- hafnium zirconium selenide (Hf₂ZrSe₆) (R-3), nanosheet, N = 2 layers: r²SCAN+D3(BJ)-ATM electron affinity χ 5.06 eV